Computed values

Compound; Space group; System; Method; Remark; Result
tetragonal Li2MgBr4; I-42m, No. 121; -; r2SCAN; -; volume 28.7 Å³/atom
tetragonal Mg2SnS4; I-4, No. 82; -; DD-RSH-CAM with spin-orbit coupling; -; theoretical excess of the least direct gap over the band gap by DD-RSH-CAM 0.00 eV
Ti2Ta4Ni2Si; I4/mcm; -; r2SCAN; -; bulk modulus 203 GPa
rhombohedral Cs3Zn4Sb5O18; R32, No. 155; -; r²SCAN+rVV10; -; formation energy -1.70 eV/atom
triclinic NiAuF6; P-1, No. 2; -; r²SCAN+U; the magnetic order is undecided; net magnetic moment 0.00 μB/atom
trigonal Ba3SrNb2O9; P321, No. 150; -; r2SCAN; -; net magnetic moment 0.00 μB/atom
cubic YPd3B; Pm-3m, No. 221; -; r2SCAN; -; theoretical band gap 0.00 eV
orthorhombic VCr2B2; Pmma, No. 51; -; r2SCAN; -; volume 9.4 Å³/atom
NbOF3; I4; -; r2SCAN; -; volume 14.1 Å³/atom
monoclinic MgMn3CrO8; Cm, No. 8; -; r²SCAN+U; the magnetic order is undecided; net magnetic moment 0.00 μB/atom
orthorhombic Pb3Zn2F10; Immm, No. 71; NSP calculation; r2SCAN; -; formation energy -2.48 eV/atom
rhombohedral Ce2Mg8As7; R-3m, No. 166; -; r2SCAN; -; volume 22.8 Å³/atom
Y2MnFeO6; P21/c; -; r²SCAN+U; -; formation energy -2.95 eV/atom
orthorhombic CsLiAu2S2; Cmme, No. 67; -; HSE06; -; theoretical band gap 2.75 eV
orthorhombic K2HfAs2; Ibam, No. 72; -; r²SCAN+rVV10; -; bulk modulus 26 GPa
tetragonal HoCoBS; P4/nmm, No. 129; -; PBE; -; bulk modulus 103 GPa